First-principles data

- tetragonal Pd$_{9}$TiY$_{2}$ (P4/mmm): r2SCAN mean Bader charge on yttrium atoms 1.73 e, mean Bader charge on titanium atoms 1.59 e, mean Bader charge on palladium atoms -0.56 e
- RbTlHgCl6 (P312): r²SCAN+rVV10 ⟨V$_{Bader}$⟩(Rb) 29.1 Å³, ⟨V$_{Bader}$⟩(Tl) 17.7 Å³, ⟨V$_{Bader}$⟩(Hg) 19.8 Å³, ⟨V$_{Bader}$⟩(Cl) 33.5 Å³
- rhombohedral BiFrF$_{6}$ (R-3): r2SCAN mean Bader charge on francium atoms 0.98 e, mean Bader charge on bismuth atoms 3.01 e, mean Bader charge on fluorine atoms -0.66 e
- RuOF2 (P21): r2SCAN density of states effective mass for electrons 2.2 m_e, effective conduction band density of states (300 K) 8.3e+19 cm⁻³, energy distance to the next-lowest conduction band with the same spin orientation 0.24 eV, hole effective mass 4.5 m_e, hole density-of-states effective mass 8.7 m_e, N$_{v}$ at room temperature 6.4e+20 cm⁻³